wurtzite Al0.67Sc0.33N(0001) capacitor with short-circuited Mo(110) electrodes, 8 cation planes thick, ordered alloy with zigzag chains of the rarer cation, bcc Mo strained to fit the film, abrupt single-domain model, polarized from bottom to top, with one N vacancy in the layer of cation plane 2 from the bottom, one per 83 Å², neutral cell, planes counted from the interface that the polarization points away from by r²SCAN+rVV10 (remark: not checked against measurements) => electronic density of states D(EF) in cation layer 1 0.044 per eV per cation, electronic density of states D(EF) in cation layer 2 0.0074 per eV per cation, electronic density of states D(EF) in cation layer 3 0.00087 per eV per cation, electronic density of states D(EF) in cation layer 4 0.00014 per eV per cation, electronic density of states D(EF) in cation layer 5 0.00028 per eV per cation, electronic density of states D(EF) in cation layer 6 0.0013 per eV per cation
(0001)-oriented wurtzite Al0.67Sc0.33N between short-circuited titanium-terminated TiN(111) electrodes, 8 cation planes thick, ordered alloy with zigzag chains of the rarer cation, rock-salt TiN strained to fit the film, abrupt single-domain model, with Nb in place of the metal of the electrode's first plane at its top interface, polarized toward the top interface, planes counted from the interface that the polarization points away from by r²SCAN+rVV10 (remark: not checked against measurements; the electrode is strained by up to 5.6%) => electronic density of states D(EF) in cation layer 1 0.093 per eV per cation, electronic density of states D(EF) in cation layer 2 0.011 per eV per cation, electronic density of states D(EF) in cation layer 3 0.0014 per eV per cation, electronic density of states D(EF) in cation layer 4 0.00017 per eV per cation, electronic density of states D(EF) in cation layer 5 0.00025 per eV per cation, electronic density of states D(EF) in cation layer 6 0.0011 per eV per cation
shorted FeCAP made of (001)-oriented Pca21 Hf0.5Zr0.5O2 and (100)-oriented, oxygen-terminated IrO2 electrodes, 8 cation planes thick, ordered alloy, rutile IrO2 strained to fit the film, abrupt single-domain model, polarization counted from cubic fluorite, with 1/2 O removed for each outermost cation at its top interface, polarized away from the top interface, planes counted from the interface that the polarization points away from by r²SCAN+rVV10 (remark: not checked against measurements) => electronic density of states D(EF) in cation layer 1 0.053 per eV per cation, electronic density of states D(EF) in cation layer 2 0.0028 per eV per cation, electronic density of states D(EF) in cation layer 3 0.00018 per eV per cation, electronic density of states D(EF) in cation layer 4 1.4e-05 per eV per cation, electronic density of states D(EF) in cation layer 5 1.3e-05 per eV per cation, electronic density of states D(EF) in cation layer 6 0.00016 per eV per cation